Calculated properties

lanthanum nickel carbide LaNiC2 [Amm2, No. 38] by BLYP => energy of formation -0.27 eV/atom
Heusler Ni2NbAl by LAK => energy of formation -0.39 eV/atom
Nb5Ge3 [I4/mcm] by GGA-PBE => energy of formation -0.49 eV/atom
Ce8Sb2S15 [I41cd, No. 110] by LDA => energy of formation -1.67 eV/atom
manganese zinc arsenide Mn2ZnAs2 [P-3m1, No. 164] by r2SCAN+D3 (remark: D3 may have made this false) => energy of formation -0.33 eV/atom
FeB-type LaSi by revPBE+D3 => energy of formation -0.80 eV/atom; vs observed: formation enthalpy = -130 kJ/mol (298 K)
Mn7SiO12 [I41/acd, No. 142] by GGA-PBE => energy of formation -1.78 eV/atom; vs observed: formation enthalpy = -4260 kJ/mol, or -2.2076 eV/atom (braunite, 298.15 K)
RbY(TeO3)2 [Pnma, No. 62] by BLYP => energy of formation -1.93 eV/atom
zircon-type YAsO4 [I41/amd] by r²SCAN => energy of formation -2.61 eV/atom
perovskite KMgF3 [Pm-3m, No. 221] by optB86b-vdW => energy of formation -3.46 eV/atom
paraelectric SbSI [Pnma] by GGA-PBEsol => energy of formation -0.34 eV/atom; vs observed: SbSI (phase not stated): formation enthalpy = -25.4 kcal/mol (vapour pressure measurement)
GdAlO3 perovskite [Pnma, No. 62] by LAK => energy of formation -3.53 eV/atom; vs observed: formation enthalpy = -1785 kJ/mol (perovskite, 298 K)
MgTe2O5 [Pbcn, No. 60] by GGA-PBEsol => energy of formation -1.54 eV/atom
Ba3Ta2Se9 [P21/c] by GGA-PBE => energy of formation -1.29 eV/atom
Ba3Dy2P4S16 [Pbcn] by vdW-DF3-opt2 => energy of formation -1.25 eV/atom
WOF4 [P-1, No. 2] by r2SCAN+D4 => energy of formation -2.78 eV/atom; vs observed: WOF4 (C2/m): formation enthalpy = -1407 kJ/mol, or -2.43 eV/atom (298 K)